DFT results

AuSiTe [C2/m, no. 12] | r2SCAN+rVV10 | nearest-neighbour Si–Si distance 2.33 Å | first-neighbor distance r(Au–Si) 2.38 Å | first-neighbor distance r(Si–Te) 2.56 Å
palladium platinum germanide Pd3Pt3Ge2 [Pmmm, no. 47] | r²SCAN | ρ × λ (worst axis) 37.5 ×10⁻¹⁶ Ω m²